amorphous InGaZnO4 of low density (5.24 g/cm³), O atom (bonded to 1 In, 1 Ga and 1 Zn; 3.18 Å from the defect) at interstitial H (charge -1; as a hydroxyl; nearest metals Zn at 2.4 Å, In at 2.6 Å, In at 3.0 Å, Ga at 3.2 Å and Ga at 3.2 Å) by r2SCAN (remark: such values missed their lab check; a learned potential made the glass; metals trap two of the electrons, and in HSE06 such forms are almost never as stable as charge +1; includes a lasting rearrangement of the glass) -> ¹⁷O C_Q 5.24 MHz, η (EFG) 0.33